Computed values

1. Co3PdV12 in Fm-3: mBEEF (remark: doubtful: it includes the strain energy of another functional's geometry) formation energy -0.2 eV per atom
2. Ge2Zn2Zr in Cmcm: hybrid DFT (HSE06) (remark: doubtful: it includes the strain energy of another functional's geometry) formation energy -0.4 eV per atom
3. Cl2Fr3H in P-3m1, Ba-on-Fr substitution (Ba_Fr) (next to 3 Cl and 3 H), substitution level 1/12: r2SCAN0 net spin moment of the cell 1 μB, largest spin moment on one atom 0.058 μB
4. Bi2O7Si2(110) slab in C2/m, 5.6 Å thick film: hybrid DFT (HSE06) mean distance to the nearest neighbour 1.729 Å, distance between the film's outermost nuclei 3.930 Å, shortest distance between two atoms 1.603 Å
5. Ni4P4Sc3 in C2/m, neutral Ni on the Sc site (Ni_Sc) (6-fold site), 33-site supercell: DFT (LDA) density of states within about 0.4 eV of the Fermi level 0.442 states/eV per atom
6. Ba3Ga2Pd2(100) slab in Immm, 10.9 Å thick film: hybrid DFT (HSE06) work function 2.5 eV
7. CsCl-type CaHg in Pm-3m, Ag-on-Hg substitution (Ag_Hg), substitution level 1/16: DFT-PBEsol substitution energy 0.7 eV
8. RbBa2TaO5 in Immm, (100) surface, 8.1 Å film: hybrid DFT (HSE06) computed band gap 3.5 eV
9. FeGaZr4(110) slab in P4/mcc, 13.7 Å thick film: hybrid DFT (HSE06) (remark: doubtful: it includes the strain energy of another functional's geometry) surface energy 1.5 J/m²
10. Al3BP3As in Pmm2, Si substituting for P (next to 2 Al and 2 B), 1 in 12: SevenNet-l3i5 (machine-learned potential) substitution energy 1.1 eV
11. BeHg3S2Te2 in Cmm2: DFT (r2SCAN) formation energy -0.3 eV per atom
12. Ag3Bi8CdS15 in P1, intermediate defect pair: hybrid DFT (HSE06) (remark: doubtful: it includes the strain energy of another functional's geometry) interaction energy of the pair (negative for attraction) 0.675 eV